DFT results

tetragonal PdRuSc2 [P4/mmm] by MACE-MPA-0 (machine-learned potential) => volume 17.2 Å³/atom